First-principles data

crystal & system & functional & remark & P-Ge distance at the transition state (a bond that the reaction forms) [Å] & H-Ge distance at the transition state (a bond that the reaction forms) [Å] & P-H distance at the transition state (a bond that the reaction breaks) [Å] & lower bound on the transition state's imaginary frequency [cm-1] \\
\hline
clean Ge(001)-(2×1) under +1.5% biaxial strain & reaction PH3(g) → PH2* + H* (dissociative adsorption) at the two atoms of one dimer (bare Ge and bare Ge), A = 2.64 nm² per surface cell & r2SCAN+rVV10 & - & 2.36 & 1.95 & 1.64 & 882 \\
clean Si$_{0.75}$Ge$_{0.25}$(001)-(2×1), coherently strained to the Si lattice constant (−1.0%) & reaction PH3(g) → PH2* + H* (dissociative adsorption) at the two atoms of one dimer (bare Ge and bare Ge), A = 2.36 nm² per surface cell & r2SCAN+rVV10 & one random arrangement of the alloy & 2.35 & 1.94 & 1.64 & 904 \\